CaCu$_2$Ge$_2$ (space group I4/mmm, tetragonal) by r²SCAN (remark: not checked against measurements) → total Fermi surface area, summed over both spins 24.4 Å⁻², mean Fermi velocity v$_F$ 9.18 ×10⁵ m/s, DOS at E$_F$ 0.290 states/(eV atom)